First-principles data

crystal & symmetry & system & theory & result \\
\hline
RbNa2Bi & Fm-3m & (110) surface, 16.9 Å film & r2SCAN & calculated minimum direct energy gap 0.319 eV \\
Zr$_{2}$VCo$_{3}$ & R$\bar{3}$m & neutral vacancy on the vanadium sublattice ($\mathrm{v_{V}}$), 24-atom cell, from the pure elements & PBEsol & E$_{f}$ 2.27 eV \\
A15 Nb$_{3}$Au & - & - & r2SCAN+D3(BJ)-ATM & density of states within about 0.4 eV of the Fermi energy 1.146 states/eV per atom \\
Ti4Pd3Pt & Fmm2 & - & mBEEF & density of states within about 0.4 eV of the Fermi energy 0.992 states/eV per atom \\